* Fe3PtPd2 (Pmmm), neutral Pd vacancy, 36-atom cell: DFT-r2SCAN average outward displacement of the defect's nearest neighbors -0.041 angstrom, largest displacement magnitude among host-lattice atoms 0.071 angstrom
* Cu4MnSi2S7 (P1), neutral S vacancy (site 4 of 4), 28-atom cell: DFT-r2SCAN average outward displacement of the defect's nearest neighbors -0.444 angstrom, largest displacement magnitude among host-lattice atoms 0.987 angstrom
* Mo3RuIrPt (No. 38), neutral ruthenium-on-platinum antisite defect (site 1 of 2), 36-atom cell: DFT-r2SCAN average outward displacement of the defect's nearest neighbors -0.021 angstrom, largest displacement magnitude among host-lattice atoms 0.035 angstrom
* TaW2S4Se2 (No. 8), neutral sulfur monovacancy (site 2 of 4), 27-atom cell: r2SCAN+D3(BJ) average outward displacement of the defect's nearest neighbors -0.046 angstrom, largest displacement magnitude among host-lattice atoms 0.127 angstrom
* Na2PdH4 (I4/mmm), neutral Na vacancy, 28-atom cell: DFT-r2SCAN average outward displacement of the defect's nearest neighbors 0.123 angstrom, largest displacement magnitude among host-lattice atoms 0.160 angstrom
* Ba4Rh2AuZn (No. 187), neutral zinc-on-gold antisite defect, 32-atom cell: DFT-r2SCAN average outward displacement of the defect's nearest neighbors -0.168 angstrom, largest displacement magnitude among host-lattice atoms 0.168 angstrom
* AuGeP2 (No. 122), neutral phosphorus monovacancy, 32-atom cell: DFT-r2SCAN average outward displacement of the defect's nearest neighbors 0.063 angstrom, largest displacement magnitude among host-lattice atoms 0.386 angstrom
* Au2Ga2Sb (No. 194), neutral antimony-on-gold antisite defect, 30-atom cell: DFT-r2SCAN average outward displacement of the defect's nearest neighbors 0.177 angstrom, largest displacement magnitude among host-lattice atoms 0.404 angstrom
* La3Co2In4 (No. 143), neutral indium-on-cobalt antisite defect (9-fold site), 27-atom cell: DFT-PBEsol average outward displacement of the defect's nearest neighbors 0.142 angstrom, largest displacement magnitude among host-lattice atoms 0.235 angstrom
* Mg2V2O7 (C2/m), neutral O vacancy (4-fold site), 33-atom cell: DFT-HSE06 average outward displacement of the defect's nearest neighbors 0.270 angstrom, largest displacement magnitude among host-lattice atoms 0.586 angstrom
* Ag3Ni3TeO8 (No. 12), neutral nickel-on-silver antisite defect (site 1 of 2), 30-atom cell: DFT-r2SCAN average outward displacement of the defect's nearest neighbors -0.355 angstrom, largest displacement magnitude among host-lattice atoms 0.355 angstrom
* Ti5Ta5W2 (No. 12), neutral tungsten-on-tantalum antisite defect (site 3 of 3), 36-atom cell: DFT-r2SCAN average outward displacement of the defect's nearest neighbors -0.024 angstrom, largest displacement magnitude among host-lattice atoms 0.082 angstrom